First-principles data

| compound | case | method | IP [eV] |
|---|---|---|---|
| TiZrPtS$_6$ | two-dimensional crystal | PBE | 6.15 |